First-principles data

With DFT-PBE, we obtain for Co5Nb2NiTi2 [P4/mmm] (+1.5% uniaxial strain along [110]) a mean strain normal to the load axis of -0.474 %.
With DFT (r2SCAN), we obtain for Cd2Zn2S3Se [R3m] (+1.5% uniaxial strain along [0001]) a mean strain normal to the load axis of -0.453 %.
With DFT-PBEsol, we obtain for anatase titanium dioxide [I41/amd] (+2% uniaxial strain along [110]) a mean strain normal to the load axis of -0.840 %.
With DFT-PBEsol, we obtain for RbLaS2 [R-3m] (+1.6% uniaxial strain along [0001]) a mean strain normal to the load axis of -0.353 %.
Calculations on CdSb2Sn [P3m1] (+3% uniaxial strain along [0001]) with DFT-PBEsol yield a mean strain normal to the load axis of -0.761 %.
Calculations on LiCl [P63mc] (+1.6% uniaxial strain along [0001]) with DFT-PBE yield a mean strain normal to the load axis of -0.467 %.
Calculations on ordered CdS0.875Se0.125 [P3m1] (+1.5% uniaxial strain along [1-100]) with DFT (LDA) yield a mean strain normal to the load axis of -0.552 %.
With PBE+D3(BJ), we obtain for MoS2Se2Ta [P-6m2] (+1.5% uniaxial strain along [1-100]) a mean strain normal to the load axis of -0.267 %.